UCu<sub>2</sub>P<sub>2</sub> (space group P-3m1), ε<sub>biax</sub> = +2.25% in the (10-10) plane by PBEsol → spin polarisation near the Fermi level 99.16 %, mean in-plane stress, positive in tension 5.182 GPa
gadolinium ditelluride (GdTe<sub>2</sub>) (space group P4/nmm), [001] axis strained uniaxially by +2% by PBEsol → spin polarisation near the Fermi level -80.89 %, largest spin moment on one atom 6.720 μB, energy relative to the unstrained cell 3.277 meV/atom, uniaxial stress, positive in tension 1.780 GPa
Pd<sub>3</sub>Co<sub>2</sub>In<sub>2</sub> (space group C2/m), ε<sub>biax</sub> = +1.5% in the (100) plane by PBEsol → spin polarisation near the Fermi level -53.66 %, largest spin moment on one atom 1.588 μB, energy relative to the unstrained cell 2.418 meV/atom, mean in-plane stress, positive in tension 1.613 GPa
CaLa<sub>2</sub>RhO<sub>6</sub> (space group R-3) by PBEsol → spin polarisation near the Fermi level -84.34 %, largest spin moment on one atom 0.539 μB